First-principles data

crystal, theory, adatom–Ag bond length (shortest) at the lowest-barrier diffusion transition state [Å], z_TS − z_top(clean) for the lowest-barrier hop [Å], net Bader charge at the saddle point of the lowest-energy hopping path [e], magnitude of the adatom's Hirshfeld magnetic moment (spin only) at the easiest hop's transition state [Bohr magnetons]
"isolated Pt_ad on Ag(111) (biaxial tension, ε = 1.5%)", r2SCAN+rVV10, 2.57, 1.85, -0.45, 0.00